## Cs2PbBr4 in C2/m, +2% biaxial strain in the (010) plane
r2SCAN results
ε_s: 12.3

## MgGaInSe₂Te₂ in C2
PBEsol results
remark: doubtful
ε_s: 11.5

## RbCN in Pmmn
PBEsol results
ε_s: 4.9

## NaMg2AlS4 in I-42m
PBEsol results
ε_s: 6.9

## K2Li4LaAcAs4 in C2/m, -0.5% biaxial strain in the (001) plane
r2SCAN results
remark: doubtful
ε_s: 18.1

## boron trisulfide in Cmc2₁
PBEsol results
ε_s: 8.6

## anatase-type TaNO, biaxially strained by -1.5% in the (001) plane
PBEsol results
ε_s: 30.0

## BaNbBiO₆ in P312
r2SCAN+D3(BJ)-ATM results
ε_s: 18.1